Simulation summary

DFT (LDA) gives a CaGa₄(100) slab (space group I4/mmm) (10.8 Å thick film) a work function Φ of 4.14 eV.

SevenNet-l3i5 (machine-learned potential) gives a Ga₂MgNi₂Y(112̄0) slab (space group P3̄m1) (8.3 Å thick film) a surface energy of 0.95 J m⁻².

r2SCAN-L gives the neutral Mg vacancy (VMg) in Cu₂Mg (space group P6₃/mmc) (supercell size: 36 atoms) an electronic DOS in a window of about ±0.4 eV centered on the Fermi energy of 0.379 states/eV per atom.

Stillinger-Weber (force field) predicts that the (11-20) surface of Zn4SSe2Te (space group R3m) (10.0 Å film) has a surface energy of 0.85 J m⁻².

SevenNet-l3i5 (machine-learned potential) gives AgCo₅Ti₄ (space group P4/mmm) a mean atomic volume of 13.3 Å^3/atom.

LAK gives a neutral Pt vacancy (site 4 of 4) in ZrTi2Pt9 (space group P4/mmm) (24-atom cell, from the pure elements) (remark: doubtful: it includes the strain energy of another functional's geometry) a ΔEf of 1.34 eV.

OFR2 gives the neutral Au vacancy (VAu) in AuTa₃ (space group P4/mmm) (supercell size: 32 atoms) an electronic DOS in a window of about ±0.4 eV centered on the Fermi energy of 0.892 states/eV per atom.

hybrid DFT (HSE06) predicts that C₆Ti₅Zr (space group P4/mmm) has an electronic DOS in a window of about ±0.4 eV centered on the Fermi energy of 0.105 states/eV per atom.

DFT (r2SCAN) predicts that a Co₃Mn₃Si₂(112̄0) slab (space group R3m) (3.9 Å thick film) has an electronic DOS in a window of about ±0.2 eV centered on the Fermi energy of 0.428 states/eV per atom and a maximum atom-resolved spin moment of 4.021 μB.

PBEsol+DMFT predicts that Mn₂Pt₉Sn (space group P4/mmm) has a largest long-lived d-shell local moment in the paramagnetic state of 3.960 μB and a maximum instantaneous local moment of a d shell of 4.060 μB.

DFT (PBEsol) gives ilmenite-type LiNbO3 (space group R-3) a computed largest gap near EF of 3.966 eV and a computed ε(lowest unoccupied) − ε(highest occupied) of 3.966 eV. Measurements on LiNbO3 (R3c) find an optical gap of 3.78 eV.

DFT (r2SCAN) gives a Ge₂Y₃(101) slab (space group P4/mbm) (3.7 Å thick film) an electronic DOS in a window of about ±0.2 eV centered on the Fermi energy of 0.949 states/eV per atom.

DFT (r2SCAN) gives neutral interstitial Pb (Pbᵢ) in Co₂F₆Pb (space group P3̄1m) (supercell size: 27 atoms) a total magnetization of the cell of 18 μB and a maximum atom-resolved spin moment of 2.675 μB.

HSE12s predicts that the (100) surface of RuRhNi2 (space group I-4m2) (3.6 Å film) has a work function Φ of 4.91 eV.

OFR2 gives In8AlGaP4Sb6 (space group C2) (remark: doubtful: it includes the strain energy of another functional's geometry) a formation energy of -0.20 eV/atom.

hybrid DFT (HSE06) gives an AgAl₇(112̄0) slab (space group R3̄m) (5.7 Å thick film) a work function Φ of 4.24 eV.